DFT results

Compound	Symmetry	Case	Functional	Remark	Result
Sn7S2Se2Te3	C2/m	+3% uniaxial strain along [100], other dimensions held	PET-OMAD-S (machine-learned potential)	-	energy relative to the unstrained cell 6.863 meV/atom; uniaxial stress, positive in tension 2.391 GPa
Be₂F₅K	C2	under uniaxial strain of -1% in the [001] direction	DFT-PBEsol	-	energy relative to the unstrained cell 0.206 meV/atom; uniaxial stress, positive in tension -0.210 GPa
Co₃Ni₇	Amm2	under uniaxial strain of +1% in the [100] direction	EAM (force field)	-	energy relative to the unstrained cell 0.898 meV/atom; uniaxial stress, positive in tension 2.588 GPa
niobium tetratelluride	P4/mcc	(100)-plane biaxial strain: -0.75%	N12	-	energy relative to the unstrained cell 0.752 meV/atom; mean in-plane stress, positive in tension -0.497 GPa
Al₄CoCuTi₂	R3̄m	(112̄0)-plane biaxial strain: +0.5%	EAM (force field)	-	energy relative to the unstrained cell 0.170 meV/atom; mean in-plane stress, positive in tension 0.358 GPa
inverse perovskite Ca₃OSn	-	under uniaxial strain of -0.75% in the [111] direction	DFT-r2SCAN	-	energy relative to the unstrained cell 0.586 meV/atom; uniaxial stress, positive in tension -0.971 GPa
AlAs₅In₄	Cm	(100)-plane biaxial strain: -1.5%	DFT-r2SCAN	-	energy relative to the unstrained cell 4.633 meV/atom; mean in-plane stress, positive in tension -1.821 GPa
Cu₃In₂Pd₃SbSn	Pm	(001)-plane biaxial strain: +1.5%	DFT-r2SCAN	doubtful	energy relative to the unstrained cell 4.171 meV/atom
SiBi4Te7	P-3m1	+1.5% biaxial strain in the (0001) plane	r2SCAN+rVV10	-	energy relative to the unstrained cell 3.229 meV/atom; mean in-plane stress, positive in tension 1.031 GPa
Cd₃Se₄Te₄Zn₅	R3m	under uniaxial strain of -1.5% in the [0001] direction	Stillinger-Weber (force field)	-	energy relative to the unstrained cell 1.455 meV/atom; uniaxial stress, positive in tension -1.129 GPa
CuIO₂Sr₂	R3̄m	(0001)-plane biaxial strain: -1.6%	DFT-PBEsol	-	energy relative to the unstrained cell 4.170 meV/atom; mean in-plane stress, positive in tension -1.677 GPa
BaCF	C2/m	+3% shear deformation between [100] and [010]	PET-MAD-S 1.6 (machine-learned potential)	-	energy relative to the unstrained cell 1.609 meV/atom; shear stress 0.752 GPa